DFT results

Crystal	Symmetry	System	Method	Remark	Activation energy of diffusion with equilibrium vacancies (Co-rich) [eV]	Activation energy of diffusion with equilibrium vacancies (Si-rich) [eV]
CoSi2	Fm-3m, No. 225	vacancy-assisted calcium migration, at a Si lattice site with a paired Si vacancy, rich limits bounded by the pure elements or by spontaneously forming vacancies, no competing compounds included	RPBE on r2SCAN geometries	the same calculation in r2SCAN missed its lab check; an upper bound; diffusion in real samples may be far faster	1.55	2.17